Computed values

| crystal | symmetry | case | method | result |
|---|---|---|---|---|
| ScZnAlO4 | R3m | point defect V_{Zn}^{×}, vs. pure elements, 28 atoms/cell | PET-OMat-S (machine-learned potential) | formation energy 5.5 eV |
| SnMoSe4 | P2_1/m | - | PBE+D3(BJ) | computed band-gap energy 0.0 eV |